First-principles data

trigonal ScNi2Al3 in P-3m1, no. 164 by PBEsol => c-axis Drude plasma frequency 4.961 eV, direction-averaged ρλ 11.04 10⁻¹⁶ Ω m², ρλ figure of merit for basal-plane transport 11.35 10⁻¹⁶ Ω m², ρ_0λ along c 10.47 10⁻¹⁶ Ω m², VRH Poisson's ratio 0.333, polycrystalline longitudinal elastic wave velocity v_l 6.206 km s⁻¹